Simulation summary

Within HSE06 ΔSCF on r2SCAN+rVV10 geometries, a surface Zn atom (bonded to 3 O, and to O of the adsorbate; 1.6 Å below the adsorbate-free surface's top heavy atom) beside intact adsorbed Si(OEt)4 on clean surface of InGaZnO4 in the amorphous phase (adsorbate coverage of 0.86 per nm²) (remark: its lab check passed, but had no case like this; one small patch, and a learned potential made the glass; its calibration, in a metal, may not carry over; at best metastable, as a reacted form is lower) is found to have a Zn 2p3/2 binding energy (referenced to the vacuum level of the adsorbate-free surface, calibrated to one measured line) of 1027.48 eV.
Within r2SCAN ΔSCF on r2SCAN+rVV10 geometries, a Zn atom (in C2H5O3Zn; bonded to C, and to 2 O of the surface) of the adsorbed product of the step O-ZnEt* + O3 → O-Zn(CH2CH2-OOOH)* (earlier: ZnEt2 binds at O-H and loses Et as C2H6) on hydroxylated wurtzite ZnO(0001), with 5.6 bridging OH per nm² (coverage 0.92 per nm²) (remark: its lab check passed, but had no case like this; the slab has an unscreened polarization field; the slab's own field lowers the top's lines by roughly 0.2 eV against the substrate's; its calibration, in a metal, may not carry over; the product may have lower forms) is found to have a Zn 2p3/2 binding energy (referenced to the vacuum level of the adsorbate-free surface, calibrated to one measured line) of 1024.88 eV.